r²SCAN gives thorium oxide telluride (ThOTe) [P4/nmm] (remark: it relaxed far from the starting structure) a cohesive energy of 6.57 eV per atom.

r²SCAN gives diopside (calcium magnesium disilicate) a bulk modulus B of 117 GPa. In the lab, it shows a bulk modulus of 108 GPa (diopside).

RPA predicts that magnesium dibromide (MgBr2) [P-3m1] (geometry from r2SCAN plus rVV10 nonlocal correlation) has a formation enthalpy of -1.79 eV per atom. Experimentally, MgBr2 (P-3m1) has a formation enthalpy of -524.3 kJ/mol (hexagonal, 298 K).

optB88-vdW gives LiAlSi2O6 [C2/c] an elastic stiffness constant C33 of 266 GPa, an elastic stiffness constant C44 of 97.0 GPa and an elastic stiffness constant C66 of 76.9 GPa.